Calculated properties

Ti6C5Se [C2/m] was studied in AM05 (remark: doubtful: it includes the strain energy of another functional's geometry), where its enthalpy of formation equals -0.83 eV per atom.
GaAl6BN8 [P3m1] was studied in DFT (PBEsol), where its static dielectric constant κ equals 11.4.
C10H2I2O2S2 [P21/c] (at 4.5 GPa) was studied in rVV10, where its calculated minimum vertical band gap equals 0.401 eV.
ordered TiCo2Ga0.5Al0.5 [P4/mmm] was studied in SCAN, where its calculated E_gap equals 0.00 eV.